evGW0 predicts that Ba2V2Te2O11 in P21/m (on the r2SCAN structure) has a theoretical energy gap of 5.71 eV.